Calculated properties

With CHGNet 0.3.0 (machine-learned potential), we obtain for tetragonal GaCd2LiS4 [I-4, tetragonal] (under biaxial strain of +1.5% in the (001) plane) an elastic strain energy of 0.950 meV per atom and a mean biaxial stress (tension positive) of 0.439 GPa.

Calculations on tetragonal NbKO3 [P4mm, tetragonal] (shear strain of +5.4% between the [110] and [001] directions) with DFT (r2SCAN) yield an elastic strain energy of 8.269 meV per atom and a shear stress of 4.448 GPa.

With DFT (r2SCAN), we obtain for Au [Fm-3m] (-2.4% uniaxial strain along [110]) (remark: doubtful: the k-mesh, or the interpolation on it, may be too coarse) an elastic strain energy of -0.083 meV per atom and an axial stress under uniaxial loading (tensile positive) of -2.376 GPa.

Calculations on tetragonal Hf3Y4 [I4/mmm, tetragonal] (under biaxial strain of +2% in the (001) plane) with DFT (r2SCAN) yield an elastic strain energy of 4.254 meV per atom and a mean biaxial stress (tension positive) of 1.009 GPa.

Calculations on cubic PtBa4 [Pm-3m, cubic] (under biaxial strain of +1.5% in the (001) plane, other dimensions fixed) with PET-MAD-S 1.6 (machine-learned potential) yield an elastic strain energy of 2.871 meV per atom and a mean biaxial stress (tension positive) of 0.592 GPa.

With DFT (r2SCAN), we obtain for monoclinic Al4GaIn3SbAs7 [Pm, monoclinic] (under biaxial strain of +1.2% in the (100) plane) an elastic strain energy of 2.547 meV per atom and a mean biaxial stress (tension positive) of 1.335 GPa.

Calculations on bunsenite (NiO) (under biaxial strain of +0.8% in the (001) plane) with rigid-ion Morse (force field) (remark: not the ground state) yield an elastic strain energy of 1.355 meV per atom and a mean biaxial stress (tension positive) of 2.884 GPa.

Calculations on monoclinic WMg4Te3O16 [C2, monoclinic] (under biaxial strain of -1% in the (001) plane) with PET-OMAD-S+D3(BJ) (machine-learned potential) yield an elastic strain energy of 1.800 meV per atom and a mean biaxial stress (tension positive) of -2.675 GPa.

With hybrid DFT (HSE06), we obtain for Ag [Fm-3m] (+1.5% biaxial strain in the (111) plane) (remark: doubtful: the k-mesh, or the interpolation on it, may be too coarse) an elastic strain energy of 0.898 meV per atom and a mean biaxial stress (tension positive) of 1.193 GPa.

With PET-MAD-S 1.6 (machine-learned potential), we obtain for trigonal AlGaP2 [P3m1, trigonal] (under biaxial strain of -2% in the (0001) plane) an elastic strain energy of 10.06 meV per atom and a mean biaxial stress (tension positive) of -4.077 GPa.

With PET-OMat-S (machine-learned potential), we obtain for tetragonal Ni8W [I4/mmm, tetragonal] (+2.4% strain along [100], no Poisson relaxation) an elastic strain energy of 6.930 meV per atom and an axial stress under uniaxial loading (tensile positive) of 7.861 GPa.

With DFT (PBEsol), we obtain for hexagonal CsBrCl2 [P63/mmc, hexagonal] (under biaxial strain of +2% in the (0001) plane) an elastic strain energy of 1.007 meV per atom and a mean biaxial stress (tension positive) of 0.188 GPa.

With PET-OMat-S (machine-learned potential), we obtain for rhombohedral LiCuPdLa [R3m, rhombohedral] (shear strain of +3.6% between the [11-20] and [1-100] directions) an elastic strain energy of 2.157 meV per atom and a shear stress of 0.939 GPa.

With DFT (PBEsol), we obtain for orthorhombic Co13Rh3 [Cmm2, orthorhombic] (under biaxial strain of +1% in the (010) plane) (remark: doubtful) an elastic strain energy of 3.026 meV per atom.

With DFT (PBEsol), we obtain for cubic In2O3 (under biaxial strain of -1.5% in the (111) plane) an elastic strain energy of 4.768 meV per atom and a mean biaxial stress (tension positive) of -3.777 GPa.

Calculations on BaSr2Ti3O9 [P-3m1] (+0.8% biaxial strain in the (0001) plane) with rigid-ion Morse (force field) yield an elastic strain energy of 1.876 meV per atom and a mean biaxial stress (tension positive) of 2.963 GPa.

Calculations on trigonal Al6Se5S [P3m1, trigonal] (under biaxial strain of +3% in the (0001) plane) with MACE-MPA-0+D3(BJ) (machine-learned potential) yield an elastic strain energy of 13.28 meV per atom and a mean biaxial stress (tension positive) of 2.607 GPa.

With MEAM (force field), we obtain for Cr [Im-3m] (+1% biaxial strain in the (001) plane, other dimensions held) an elastic strain energy of 3.315 meV per atom and a mean biaxial stress (tension positive) of 4.338 GPa.

Calculations on K2NiF4-type Ca2GeO4 [I4/mmm] (+0.5% uniaxial strain along [110]) with PET-OMAD-S+D3(BJ) (machine-learned potential) yield an elastic strain energy of 0.190 meV per atom and an axial stress under uniaxial loading (tensile positive) of 1.084 GPa.

With PET-MAD-S 1.6 (machine-learned potential), we obtain for trigonal Sc6AsN5 [P31m, trigonal] (under biaxial strain of -0.5% in the (0001) plane) an elastic strain energy of 0.294 meV per atom and a mean biaxial stress (tension positive) of -0.584 GPa.

With PET-OMat-S (machine-learned potential), we obtain for rhombohedral Cu4BaP2 [R-3m, rhombohedral] (under biaxial strain of -3% in the (0001) plane, other dimensions fixed) an elastic strain energy of 22.48 meV per atom and a mean biaxial stress (tension positive) of -7.830 GPa.

Calculations on Pb3SnSe3Te [Amm2] (-3% biaxial strain in the (001) plane, other dimensions held) with PET-MAD-S 1.6 (machine-learned potential) yield an elastic strain energy of 18.73 meV per atom and a mean biaxial stress (tension positive) of -3.527 GPa.

Calculations on monoclinic Pd6Pt2Fe [C2/m, monoclinic] (shear strain of +3% between the [001] and [010] directions) with EAM (force field) yield an elastic strain energy of 3.513 meV per atom and a shear stress of 2.604 GPa.

With DFT (r2SCAN), we obtain for rhombohedral Al2MgO4 [R3m, rhombohedral] (-3.6% strain along [11-20], no Poisson relaxation) an elastic strain energy of 15.26 meV per atom and an axial stress under uniaxial loading (tensile positive) of -14.84 GPa.

With DFT (r2SCAN), we obtain for MgCdHg2Se4 [I-42m] (+1% biaxial strain in the (110) plane) an elastic strain energy of 1.264 meV per atom and a mean biaxial stress (tension positive) of 0.755 GPa.

Calculations on trigonal Ga2Mn2Si [P-3m1, trigonal] (under biaxial strain of -2% in the (0001) plane) with DFT (LDA) yield an elastic strain energy of 14.15 meV per atom and a mean biaxial stress (tension positive) of -8.193 GPa.

With DFT (PBEsol), we obtain for keatite (SiO2) ([001] axis strained uniaxially by +1.5%) an elastic strain energy of 0.015 meV per atom and an axial stress under uniaxial loading (tensile positive) of 0.310 GPa.

Calculations on orthorhombic SnGeO4 [Cmmm, orthorhombic] (under biaxial strain of -1.2% in the (100) plane) with CHGNet 0.3.0+D3(BJ) (machine-learned potential) yield an elastic strain energy of 4.124 meV per atom and a mean biaxial stress (tension positive) of -5.267 GPa.

Calculations on monoclinic Al2B4As3PSb2 [Cm, monoclinic] ([010] axis strained uniaxially by +3%) with DFT (PBEsol) yield an elastic strain energy of 8.137 meV per atom and an axial stress under uniaxial loading (tensile positive) of 4.793 GPa.

Calculations on triclinic Ge4RuP4 [P1, triclinic] ([100] axis strained uniaxially by -0.75%) with MACE-MPA-0+D3(BJ) (machine-learned potential) yield an elastic strain energy of 0.285 meV per atom and an axial stress under uniaxial loading (tensile positive) of -0.667 GPa.

With DFT (r2SCAN), we obtain for rocksalt ScN [Fm-3m, cubic] (under biaxial strain of +0.75% in the (110) plane) an elastic strain energy of 1.974 meV per atom and a mean biaxial stress (tension positive) of 3.657 GPa.

With r2SCAN+rVV10, we obtain for beta-PbO2 [P42/mnm, tetragonal] (under biaxial strain of +3% in the (001) plane) an elastic strain energy of 13.68 meV per atom and a mean biaxial stress (tension positive) of 5.212 GPa.